Simulation summary

| Compound | Space group | System | Method | Remark | Result |
|---|---|---|---|---|---|
| monoclinic Ba₂AlTe₄ | P2₁/m, No. 11 | neutral barium vacancy defect (VBa) (9-fold site), 28 atoms/cell | PBEsol | doubtful | density of states within about 0.4 eV of the Fermi level 0.069 states/eV per atom |
| cubic Pd₃CuO | Pm3̄m, No. 221 | - | PBEsol+SOC | - | density of states within about 0.4 eV of the Fermi level 0.561 states/eV per atom |
| orthorhombic GeSi₆C | Pmm2, No. 25 | - | GFN1-xTB (tight binding) | - | density of states within about 0.4 eV of the Fermi level 0.106 states/eV per atom |
| monoclinic HfTi₂TaS₂Te₅Se | Pm, No. 6 | - | r²SCAN+D3(BJ) | - | density of states within about 0.4 eV of the Fermi level 0.443 states/eV per atom; energy of mixing from Hf3TaS2Te5Se and Ti3TaS2Te5Se in the Pm structure -11.73 meV/atom |
| Ti4C2SbP | P-6m2 | Ge substituting for Sb, 1 in 4 | LDA | - | density of states within about 0.4 eV of the Fermi level 0.464 states/eV per atom |
| cubic TiV₂Ru | F4̄3m, No. 216 | neutral titanium vacancy defect (Va_Ti), 32 atoms/cell | r²SCAN | - | density of states within about 0.4 eV of the Fermi level 1.171 states/eV per atom |
| B2 CoAl | Pm-3m | Ge substituting for Al, 1 in 16 | HSE06 | - | density of states within about 0.4 eV of the Fermi level 0.342 states/eV per atom |
| orthorhombic Ca₅Cu₂Cd | Fmmm, No. 69 | lanthanum-for-calcium substitution (LaCa) (9-fold site), substitution level 1/20 | HSE12s | - | density of states within about 0.4 eV of the Fermi level 0.612 states/eV per atom |
| orthorhombic LaZn₂In | Pmma, No. 51 | - | r²SCAN | - | density of states within about 0.4 eV of the Fermi level 0.418 states/eV per atom |
| tetragonal Ba₃SrMg₄ | P4/mmm, No. 123 | - | WC | - | density of states within about 0.4 eV of the Fermi level 0.880 states/eV per atom |
| SrCuGe | P63/mmc | neutral Sr interstitial, 24-atom cell | PBEsol | - | density of states within about 0.4 eV of the Fermi level 0.475 states/eV per atom |
| orthorhombic CaPdCd | Pnma, No. 62 | - | PBEsol | - | density of states within about 0.4 eV of the Fermi level 0.418 states/eV per atom |